DFT results

Br3 Cl1 Mo1 in C2/m | r2SCAN+U+rVV10 | volume: 27.9 Å³/atom